Calculated properties

Within PBEsol, La2ScAlN4 (#160) is found to have a calculated band gap of 0.19 eV.